Calculated properties

uncovered (-111) face of HfO2 in the monoclinic phase, one impact of a neutral 25 eV Ar atom, incident along the normal, on a line that passes 0.83 Å from O 1.0 Å below the top and 1.46 Å from Hf 1.5 Å below the top, slab at 0 K by r2SCAN molecular dynamics (remark: not checked against measurements; one trajectory, not a mean) => residual broken-bond count in the slab 0.00
bcc Ta(110) / C54 TiSi2(001) junction, bottom first and top last, 10:4 matched surface cells, strain ε_max = 0.9%, close-packed directions offset by 4° from each crystal to the one above, unit cell with a shortest and c longest by LAK + Landauer transport (remark: the same calculation in r2SCAN missed its lab check on sharp joins of pure metals; an idealized interface) => resistance–area product (RA) 1.60 fΩ m², average reflection probability R for electrons incident from the lower Ta side 78.3 %, mean R for electrons entering the interface from the upper TiSi2 34.6 %, specific Landauer conductance (per unit area) 0.3526 ×10¹⁵ S/m²
V_O in a-In-Ga-Zn-O (In:Ga:Zn = 1:3:2), site-averaged, N = 3, O-site neighbors: 1 In, 1 Ga, 1 Zn by HSE06 (remark: a learned potential made the glass; probably too shallow; leaves out levels buried in the valence band) => filled Kohn-Sham defect level relative to the conduction band minimum, charge 0 -1.75 eV
the reaction Ni(acac)2* → Ni(CH3C(O)CHC(CH2)O)(acac)* + H* on Ni(111), acac: acetylacetonate by RPBE//rev-vdW-DF2 (remark: this method puts whole depositions too far uphill) => energy of reaction with all species adsorbed separately -0.27 eV
gaseous Si(vinyl)F3, name: trifluoro(vinyl)silane by ωB97M-V//ωB97X-D3(BJ) (remark: the ion is at best metastable) => carbon 2p content of the orbital containing the added electron in the relaxed negative ion 81 %, silicon 3p content of the orbital containing the added electron in the relaxed negative ion 10 %, proportion of the additional electron's orbital in the relaxed negative ion not described by the free atoms' occupied shells 6 %, root-mean-square (RMS) radius of the orbital occupied by the extra electron in the geometry-optimized anion 1.9 angstrom
reaction Ru(OAc)2(g) + e⁻ → Ru(OAc)(g) + OAc⁻(g) by r2SCAN-D4//ωB97X-D3(BJ) (remark: not checked against measurements) => thermochemical threshold E_th(0 K) 1.61 eV
gas-phase dissociative ionization e⁻ + YMe2 → YMe⁺ + CH3 + 2 e⁻ by B2GP-PLYP-D3(BJ)//ωB97X-D3(BJ) (remark: not checked against measurements) => thermochemical threshold E_th(0 K) 8.40 eV
AlSb (F-43m), Ge on Al's site, charge +1, no free-carrier scattering, 1e20 defects/cm³ by PBEsol (partly with r2SCAN force constants) + T-matrix and Boltzmann transport (remark: the same calculation in r2SCAN missed its lab check on dopants that give free carriers) => phonon thermal conductivity at 300 K with the defect's mass mismatch but unchanged force constants 34.2 W m⁻¹ K⁻¹
the gas-phase dissociative ionization e⁻ + MoOS → MoS⁺ + O + 2 e⁻ by PBE0-D3(BJ)//ωB97X-D3(BJ) (remark: not checked against measurements) => thermochemical threshold E_th(0 K) 13.49 eV
aqueous half-reaction [Sn(H2PO4)(OH)3(H2O)2] + 2 H⁺ + 2 e⁻ ⇌ [Sn(HPO4)(H2O)3] + 2 H2O, ligand, in any protonation state: phosphate by ωB97M-V/C-PCM//B3LYP-D4 with no outer waters (remark: the same calculation in ωB97M-V/SMD missed its lab check) => standard half-cell reduction potential versus SHE 0.31 V
reaction IrCp(CO)2* → IrCp(CO)* + CO* on Ir(211) by rev-vdW-DF2 (remark: this method missed its lab check; it probably has a faster way to split) => E_TS − E(gas-phase reactant) -4.83 eV
TiAl (titanium aluminide) (P4/mmm, no. 123), point defect P_i, most favorable position, P surrounded by 4 Ti and 2 Al atoms by r2SCAN (remark: run without spin, though r2SCAN would give the crystal moments) => minimum P-Ti distance 2.26 angstrom, minimum P-Al distance 2.28 angstrom, distance from P to the nearest ideal Ti lattice site 1.99 angstrom
bixbyite indium oxide (Ia-3, no. 206), point defect Sc_In, charge +1, spin 1/2, on the In site with 6 O at a mean 2.19 Å, about C1 symmetry, nucleus: In with 6 O at 2.13 to 2.30 Å, 4.87 Å from the atom with the most spin by HSE06 => quadrupolar coupling constant C_Q of ¹¹⁵In -96.9 MHz, η 0.88, integrated spin magnetization in the atom's Voronoi volume -0.001 electrons, site-projected net spin of s character (PAW sphere) -0.002 electrons, p-orbital spin population in the atom's PAW sphere -0.001 electrons, integrated d spin density inside the atomic PAW sphere 0.002 electrons
amorphous In-Zn oxide (In:Zn = 5:1), Zn atom (bonded to 5 O; 2.52 Å from the defect) at interstitial H (charge -1; as a hydroxyl; nearest metals Zn at 2.5 Å, In at 2.6 Å, In at 2.8 Å, In at 2.9 Å and In at 2.9 Å) by LAK on r2SCAN geometries (remark: such values missed their lab check; a learned potential made the glass; it may ionize in a larger cell; metals trap two of the electrons, and in HSE06 such forms are almost never as stable as charge +1; includes a lasting rearrangement of the glass; the sign means little, as η is near 1) => zinc-67 quadrupolar coupling C_Q -13.2 MHz
amorphous InGaZnO4, Zn atom (bonded to 4 O and 1 H; to 5 O without the defect; 1.93 Å from the defect) at an O vacancy holding one H (charge -1; as H on metal; the missing O was bonded to 2 In and 2 Zn; nearest metals In at 2.0 Å, Zn at 2.0 Å, In at 2.5 Å, Zn at 2.8 Å and Ga at 3.6 Å) by r2SCAN (remark: such values missed their lab check; a learned potential made the glass; it may ionize in a larger cell; metals trap two of the electrons, and in HSE06 such forms are almost never as stable as charge +1; the sign means little, as η is near 1) => zinc-67 quadrupolar coupling C_Q 22.5 MHz, quadrupole asymmetry parameter η 0.91
amorphous 3:1:2 indium-gallium-zinc oxide, Ga atom (neighbours O at 1.83, 1.85 and 1.86 Å; H at 1.60 Å; nearest metal Ga at 3.10 Å; 1.6 Å from the defect) at an O vacancy holding one H (charge +1; as H on metal; the missing O was bonded to 2 In and 1 Ga; nearest metals Ga at 1.8 Å, In at 2.2 Å, In at 2.4 Å, Ga at 3.4 Å and Zn at 3.5 Å) by HSE06 ΔSCF on r2SCAN geometries (remark: not checked against measurements; a learned potential made the glass; without the cell's charged background, about 0.2 eV higher per unit of positive charge) => Ga 2p chemical shift in binding energy, referenced to the average of all Ga sites in the defect-free film 0.49 eV
the reaction CH2CHC(O)CCHC* + O* → CHCHC(O)CCHC* + OH* on Mo(110) by harmonic transition-state theory on optB88-vdW//rev-vdW-DF2 (remark: the same calculation in rev-vdW-DF2 missed its lab check on barriers) => log10 of the forward rate constant in s⁻¹ at 200 °C, per site at unit coverages -1.7, log10 of the forward rate constant in s⁻¹ at 300 °C, per site at unit coverages 0.9, log10 of the forward rate constant in s⁻¹ at 400 °C, per site at unit coverages 2.7, common logarithm of the rate constant of the back reaction in s⁻¹ per site, at 300 °C and unit coverages 6.3
HfZrO4 (Pc), Al on Hf's site next to F on O's site, an ordered alloy, in its lowest form at each charge by r2SCAN (remark: not checked against measurements) => trace of the relaxation volume tensor for q = -1, E_F at the VBM 0.9 Å^3, V_rel (q = -1, E_F = CBM) -1.1 Å^3
4H-silicon carbide, point defect Ir_i, spin magnetic moments of 1 and 0 μB in charge states 0 and -1, respectively by DD-r2SCAN => ΔQ in the one-dimensional configuration coordinate diagram (0/-1) 2.47 amu^½ Å, maximum atomic displacement between charge states 0 and -1 0.18 angstrom
the gas-phase dissociative electron attachment e⁻ + BEt2Cl → BEtCl⁻ + C2H5 by B2GP-PLYP-D3(BJ)//ωB97X-D3(BJ) (remark: not checked against measurements) => thermochemical threshold E_th(0 K) 3.65 eV
the gas-phase reaction WOBr → WO + Br by a collision-limit estimate on r2SCAN-D4//PBE0-D3(BJ) with Lindemann falloff (remark: not checked against measurements; spin-orbit coupling is treated only roughly; a ground state's spin is unsure) => common logarithm of an upper bound to k in s⁻¹ at 300 °C, N2 bath gas at 100 Pa -28.6
Au2Ga (Cmc21, no. 36), r2SCAN-relaxed structure, a < c < b by PBEsol => average Fermi velocity 8.53 ×10⁵ m/s
amorphous 3:1:1 indium-gallium-zinc oxide, O vacancy (charge +1; the missing O was bonded to 2 In, 1 Ga and 1 Zn; nearest metals Ga at 1.9 Å, In at 2.4 Å, In at 2.5 Å, Zn at 2.5 Å and In at 3.6 Å) by HSE06 (remark: not checked against measurements; a learned potential made the glass; it may ionize in a larger cell) => energy above the average of the two neighbouring charge states (positive values indicate a form that is never stable) 0.46 eV
monoclinic ZrO2(010) between TiN(001) electrodes with 5.5 more O per nm², Ti atom (bonded to 1 O at 1.76 Å and 5 N at 2.04 to 2.31 Å; bonded to the added O; in the electrode's outer plane) at interstitial O (1.8 Å into the monoclinic ZrO2(010) from the electrode's outer plane) in a stack by PBEsol ΔSCF on r2SCAN geometries (remark: atoms' shifts narrowly missed their lab check; one small model of the interface; includes a wider rearrangement of the stack) => defect-induced shift in the Ti 2p binding energy of the same atom -0.15 eV, Ti 2p ΔBE, initial-state part (with defect minus without, same atom) -0.29 eV, final-state contribution to the Ti 2p core-level shift relative to the same atom without the defect 0.14 eV